Simulation summary

L12 Al3Sc(111) / 7 atomic planes of Ti-terminated rock-salt TiN(111) / L12 Al3Sc(111) junction, bottom → top, 1:4:1 in-plane cells, strain ε_max = 2.3%, 0° between close-packed rows, aligned leads
functional: r2SCAN meta-GGA
remark: an idealized interface
interlayer spacing (between the lower Al3Sc and the TiN): 2.32 Å
shortest Al-N distance (between the lower Al3Sc and the TiN): 3.81 Å
shortest Al-Ti distance (between the lower Al3Sc and the TiN): 2.82 Å
shortest Sc-Ti distance (between the lower Al3Sc and the TiN): 3.00 Å

hcp Ru(0001) / 3 atomic planes of Ta-terminated rock-salt TaN(111) / CsCl-type NiAl(110) junction, bottom-to-top order, 21:16:11 commensurate interface supercell (surface cells per layer), max. strain 2.9%, layer-to-layer twist of close-packed rows 11°, then 11°
functional: r2SCAN meta-GGA
remark: an idealized interface
interlayer spacing (between the TaN and the upper NiAl): 2.26 Å
shortest N-Al distance (between the TaN and the upper NiAl): 3.59 Å
shortest N-Ni distance (between the TaN and the upper NiAl): 3.48 Å
shortest Ta-Al distance (between the TaN and the upper NiAl): 2.60 Å
shortest Ta-Ni distance (between the TaN and the upper NiAl): 2.46 Å

CsCl-type RuAl(110) / 4 atomic planes of Mo2N (fcc metal with ordered N in half of its octahedral holes)(001) / CsCl-type RuAl(110) junction, bottom-to-top order, 7:5:7 commensurate interface supercell (surface cells per layer), max. strain 1.2%, layer-to-layer twist of close-packed rows 9°, then 9°
functional: r2SCAN meta-GGA
remark: an idealized interface
interlayer spacing (between the Mo2N and the upper RuAl): 2.28 Å
shortest N-Al distance (between the Mo2N and the upper RuAl): 3.36 Å
shortest N-Ru distance (between the Mo2N and the upper RuAl): 2.13 Å
shortest Mo-Al distance (between the Mo2N and the upper RuAl): 2.55 Å
shortest Mo-Ru distance (between the Mo2N and the upper RuAl): 2.28 Å

hcp Ru(0001) / L12 Al3Sc(111) junction, stacking from bottom to top, 13:3 coincidence cell, strain ≤ 1.3%, close-packed rows rotated by 16° from one crystal to the next
functional: r2SCAN meta-GGA
remark: an idealized interface
interlayer spacing (between the lower Ru and the upper Al3Sc): 2.20 Å
shortest Ru-Al distance (between the lower Ru and the upper Al3Sc): 2.43 Å
shortest Ru-Sc distance (between the lower Ru and the upper Al3Sc): 2.47 Å

the fcc Rh(111) / L12 Al3Sc(111) junction, listed from the bottom up, matched at 13:3 surface cells, strained by up to 1.7%, each crystal's close-packed rows turned from the last one's by 16°
functional: r2SCAN meta-GGA
remark: an idealized interface
interlayer spacing (between the lower Rh and the upper Al3Sc): 2.10 Å
shortest Rh-Al distance (between the lower Rh and the upper Al3Sc): 2.34 Å
shortest Rh-Sc distance (between the lower Rh and the upper Al3Sc): 2.39 Å

bcc Mo(110) / 3 atomic planes of N-terminated rock-salt TiN(111) / hcp Ru(0001) junction, bottom-to-top order, 14:12:15 commensurate interface supercell (surface cells per layer), max. strain 3.8%, layer-to-layer twist of close-packed rows 0°, then 19°
functional: r2SCAN meta-GGA
remark: an idealized interface
interlayer spacing (between the lower Mo and the TiN): 1.22 Å
shortest Mo-N distance (between the lower Mo and the TiN): 2.07 Å
shortest Mo-Ti distance (between the lower Mo and the TiN): 2.88 Å

bcc Ta(110) / MnP-type NiSi(010) junction, stacking from bottom to top, 11:3 coincidence cell, strain ≤ 0.8%, close-packed rows rotated by 7° from one crystal to the next
functional: r2SCAN meta-GGA
remark: an idealized interface; a lower structure may exist
interlayer spacing (between the lower Ta and the upper NiSi): 2.13 Å
shortest Ta-Si distance (between the lower Ta and the upper NiSi): 2.53 Å
shortest Ta-Ni distance (between the lower Ta and the upper NiSi): 2.56 Å

face-centred cubic Rh(111) contact with a 4-atomic-layer hexagonal close-packed Re(0001) interlayer, stack order bottom-up, strains within 1.7%, close-packed directions coincident, electrodes aligned
functional: r2SCAN meta-GGA
remark: an idealized interface; a lower structure may exist
interlayer spacing (between the lower Rh and the Re): 2.14 Å
shortest Rh-Re distance (between the lower Rh and the Re): 2.65 Å

the Ti-terminated rock-salt TiN(111) / C54 TiSi2(001) junction, listed from the bottom up, matched at 7:3 surface cells, strained by up to 2.3%, each crystal's close-packed rows turned from the last one's by 18°, with a the shortest axis and c the longest
functional: r2SCAN meta-GGA
remark: an idealized interface
interlayer spacing (between the lower TiN and the upper TiSi2): 2.27 Å
shortest N-Si distance (between the lower TiN and the upper TiSi2): 3.31 Å
shortest N-Ti distance (between the lower TiN and the upper TiSi2): 3.61 Å
shortest Ti-Si distance (between the lower TiN and the upper TiSi2): 2.46 Å
shortest Ti-Ti distance (between the lower TiN and the upper TiSi2): 2.67 Å

interface joining the (111) face of fcc copper to the (110) face of CsCl-type OsAl, stacking from bottom to top, 12:5 coincidence cell, strain ≤ 1.7%, close-packed rows rotated by 5° from one crystal to the next
functional: r2SCAN meta-GGA
remark: an idealized interface
interlayer spacing (between the lower Cu and the upper OsAl): 2.19 Å
shortest Cu-Al distance (between the lower Cu and the upper OsAl): 2.53 Å
shortest Cu-Os distance (between the lower Cu and the upper OsAl): 2.55 Å

the Al-terminated θ-CuAl2(110) / 7 atomic planes of N-terminated rock-salt TaN(111) / Al-terminated θ-CuAl2(110) junction, listed from the bottom up, matched at 3:7:3 surface cells, strained by up to 2.1%, each crystal's close-packed rows turned from the last one's by 17° then 17°
functional: r2SCAN meta-GGA
remark: an idealized interface
interlayer spacing (between the lower CuAl2 and the TaN): 1.61 Å
shortest Al-N distance (between the lower CuAl2 and the TaN): 1.91 Å
shortest Al-Ta distance (between the lower CuAl2 and the TaN): 2.96 Å
shortest Cu-N distance (between the lower CuAl2 and the TaN): 2.11 Å
shortest Cu-Ta distance (between the lower CuAl2 and the TaN): 3.18 Å

hcp Ru(0001) / Pmmn Cu3Al(100) junction, bottom layer first, 4 lower to 1 upper surface cells, strain at most 2.6%, close-packed rows parallel
functional: r2SCAN meta-GGA
remark: an idealized interface
interlayer spacing (between the lower Ru and the upper Cu3Al): 2.19 Å
shortest Ru-Al distance (between the lower Ru and the upper Cu3Al): 2.65 Å
shortest Ru-Cu distance (between the lower Ru and the upper Cu3Al): 2.66 Å

Ta-terminated rock-salt TaN(111) / CsCl-type RuAl(110) junction, stacking from bottom to top, 12:8 coincidence cell, strain ≤ 2.2%, close-packed rows rotated by 8° from one crystal to the next
functional: r2SCAN meta-GGA
remark: an idealized interface
interlayer spacing (between the lower TaN and the upper RuAl): 2.27 Å
shortest N-Al distance (between the lower TaN and the upper RuAl): 3.57 Å
shortest N-Ru distance (between the lower TaN and the upper RuAl): 3.53 Å
shortest Ta-Al distance (between the lower TaN and the upper RuAl): 2.76 Å
shortest Ta-Ru distance (between the lower TaN and the upper RuAl): 2.49 Å

the hcp Ru(0001) / 4 atomic planes of Mo2N (fcc metal with ordered N in half of its octahedral holes)(001) / hcp Ru(0001) junction, listed from the bottom up, matched at 17:6:17 surface cells, strained by up to 2.3%, each crystal's close-packed rows turned from the last one's by 4° then 4°
functional: r2SCAN meta-GGA
remark: an idealized interface
interlayer spacing (between the Mo2N and the upper Ru): 2.30 Å
shortest N-Ru distance (between the Mo2N and the upper Ru): 2.15 Å
shortest Mo-Ru distance (between the Mo2N and the upper Ru): 2.45 Å

B20 CoSi(001) / one sheet of graphene / B20 CoSi(001) junction, bottom first, surface-cell ratio 4:15:4, strained no more than 1.5%, each crystal rotated 7° then 7° from the previous one measured between close-packed rows, zigzag rows of the sheet
functional: r²SCAN+rVV10
remark: an idealized interface; a lower structure may exist
interlayer spacing (between the graphene and the upper CoSi): 3.60 Å
shortest C-Si distance (between the graphene and the upper CoSi): 3.26 Å
shortest C-Co distance (between the graphene and the upper CoSi): 3.27 Å

hcp Ru(0001) / Ir2Si-terminated MnP-type IrSi(101) junction, bottom layer first, 12 lower to 3 upper surface cells, strain at most 2.1%, close-packed rows parallel
functional: r2SCAN meta-GGA
remark: an idealized interface
interlayer spacing (between the lower Ru and the upper IrSi): 2.38 Å
shortest Ru-Si distance (between the lower Ru and the upper IrSi): 2.45 Å
shortest Ru-Ir distance (between the lower Ru and the upper IrSi): 2.48 Å

hcp Ru(0001) / 3 atomic planes of N-terminated rock-salt TiN(111) / CsCl-type RuAl(110) junction, bottom-to-top order, 12:10:6 commensurate interface supercell (surface cells per layer), max. strain 3.8%, layer-to-layer twist of close-packed rows 27°, then 21°
functional: r2SCAN meta-GGA
remark: an idealized interface
interlayer spacing (between the lower Ru and the TiN): 1.64 Å
shortest Ru-N distance (between the lower Ru and the TiN): 1.94 Å
shortest Ru-Ti distance (between the lower Ru and the TiN): 2.73 Å

CsCl-structure NiAl(110) / 7-plane Ta-terminated rock-salt TaN(111) / CsCl-structure NiAl(110), bottom-to-top order, 8:11:8 commensurate interface supercell (surface cells per layer), max. strain 2.4%, layer-to-layer twist of close-packed rows 8°, then 8°
functional: r2SCAN meta-GGA
remark: an idealized interface
interlayer spacing (between the lower NiAl and the TaN): 2.28 Å
shortest Al-N distance (between the lower NiAl and the TaN): 3.59 Å
shortest Al-Ta distance (between the lower NiAl and the TaN): 2.64 Å
shortest Ni-N distance (between the lower NiAl and the TaN): 3.43 Å
shortest Ni-Ta distance (between the lower NiAl and the TaN): 2.47 Å

hcp Ru(0001) / 11 atomic planes of Ta-terminated WC-type TaN(0001) / hcp Ru(0001) junction, bottom-to-top order, 16:13:16 commensurate interface supercell (surface cells per layer), max. strain 1.4%, layer-to-layer twist of close-packed rows 14°, then 14°
functional: r2SCAN meta-GGA
remark: an idealized interface
interlayer spacing (between the TaN and the upper Ru): 2.30 Å
shortest N-Ru distance (between the TaN and the upper Ru): 3.76 Å
shortest Ta-Ru distance (between the TaN and the upper Ru): 2.50 Å

fcc-Rh(111)/rs-TaN(111)/fcc-Rh(111) with an Ta-terminated, 7-atomic-layer TaN film, layers given from bottom to top, coincidence supercell of 4:3:4 surface cells, strain ≤ 0.1%, close-packed directions rotated by 30° then 30° from one crystal to the next, both leads in the same orientation
functional: r2SCAN meta-GGA
remark: an idealized interface
interlayer spacing (between the lower Rh and the TaN): 2.16 Å
shortest Rh-N distance (between the lower Rh and the TaN): 3.53 Å
shortest Rh-Ta distance (between the lower Rh and the TaN): 2.41 Å

the CsCl-type RuAl(110) / CsCl-type RhAl(110) junction, listed from the bottom up, strained by up to 0.1%, close-packed rows parallel
functional: r2SCAN meta-GGA
remark: an idealized interface
interlayer spacing (between the lower RuAl and the upper RhAl): 2.11 Å
shortest Al-Al distance (between the lower RuAl and the upper RhAl): 2.97 Å
shortest Al-Rh distance (between the lower RuAl and the upper RhAl): 2.65 Å
shortest Ru-Al distance (between the lower RuAl and the upper RhAl): 2.52 Å
shortest Ru-Rh distance (between the lower RuAl and the upper RhAl): 2.99 Å

the fcc Ir(111) / 11 atomic planes of Ta-terminated rock-salt TaN(111) / fcc Ir(111) junction, listed from the bottom up, matched at 4:3:4 surface cells, strained by up to 0.7%, each crystal's close-packed rows turned from the last one's by 30° then 30°, the two leads twinned
functional: r2SCAN meta-GGA
remark: an idealized interface
interlayer spacing (between the TaN and the upper Ir): 2.22 Å
shortest N-Ir distance (between the TaN and the upper Ir): 3.57 Å
shortest Ta-Ir distance (between the TaN and the upper Ir): 2.47 Å

MnP-structure NiSi(010) / 7-plane N-terminated rock-salt TaN(111) / MnP-structure NiSi(010), bottom-to-top order, 3:10:3 commensurate interface supercell (surface cells per layer), max. strain 2.3%, layer-to-layer twist of close-packed rows 7°, then 7°
functional: r2SCAN meta-GGA
remark: an idealized interface; a layer is distorted or partly rebuilt
interlayer spacing (between the lower NiSi and the TaN): 1.87 Å
shortest Si-N distance (between the lower NiSi and the TaN): 1.80 Å
shortest Si-Ta distance (between the lower NiSi and the TaN): 2.46 Å
shortest Ni-N distance (between the lower NiSi and the TaN): 1.95 Å
shortest Ni-Ta distance (between the lower NiSi and the TaN): 2.65 Å

bcc Mo(110) / 4 atomic planes of fcc Al(111) / bcc Mo(110) junction, bottom layer first, strain at most 2.8%, close-packed rows parallel
functional: r2SCAN meta-GGA
remark: an idealized interface; a layer is distorted or partly rebuilt
interlayer spacing (between the lower Mo and the Al): 2.14 Å
shortest Mo-Al distance (between the lower Mo and the Al): 2.63 Å